First-principles data

Within DFT-PBEsol, η-AuSn₄ (001) in Ccce (film thickness 6.7 Å) is found to have a work function of 4.0 eV.
The (11-20) surface of HfTiTaN3 in P3m1 (9.2 Å film) was studied in DFT-r2SCAN, where its work function equals 3.4 eV.
GaAlSb₂ (010) in Cm (film thickness 11.2 Å) was studied in WC, where its work function equals 4.3 eV.
TiGaSb (100) in Fdd2 (film thickness 6.6 Å) was studied in SCAN, where its work function equals 4.2 eV.
CuZnSTe (112̄0) in R3m (film thickness 5.7 Å) was studied in DFT-r2SCAN, where its work function equals 5.4 eV.
Within WC, the (11-20) surface of NbVC in P3m1 (7.5 Å film) is found to have a work function of 3.0 eV.
I substituting for S in a sheet of Al4Te2SeS (1 in 4) was studied in DFT (LDA) (remark: doubtful), where its work function equals 4.0 eV.
Within DFT-PBEsol, fcc Ni (110) (film thickness 7.3 Å) is found to have a work function of 4.6 eV. When it is measured, the work function is 5.04 eV (fcc, single crystal, (110) face, photoemission).